Calculated properties

According to r2SCAN, monoclinic K2Ge2H4ICl [Pm] has a harmonic average of the effective mass of holes over crystal directions of 1.818 m_e.
According to PET-MAD-S 1.6 (machine-learned potential), tetragonal potassium hexabromotellurate [I4/m] has a heat of formation of -1.29 eV/atom.